At the DD-PBE0 level, a Mn_Zn (q = 0) center in Mn3 O7 Zn1 in #148 (44-atom simulation cell) (remark: not the ground state) shows a theoretical maximum bandgap in the neighbourhood of the Fermi energy of 2.110 eV, a theoretical energy gap between occupied and unoccupied states of 2.110 eV, a total spin moment ms of the cell of 41 μ_B and a highest spin moment of any atom of 4.062 μ_B. According to r2SCAN meta-GGA, a V_O (q = 0) center (next to 3 Li and 3 Ta) in Li3 O4 Ta1 in #217 (32-atom simulation cell) has an avg. 1NN radial relaxation around the defect (+ outward, − inward) of 0.029 Å and a maximum atomic displacement in the host lattice of 0.092 Å. At the DFT (PBEsol) level, a (100)-oriented In1 Ni2 Np2 surface in #127 (d_slab = 3.5 Å) (remark: not the ground state) shows a surface formation energy of 1.64 J m-2. According to r2SCAN meta-GGA, Cu1 Rh1 Ti6 in #139 has a mean density of states in a window of roughly ±0.2 eV centred on EF of 0.917 states/eV per atom.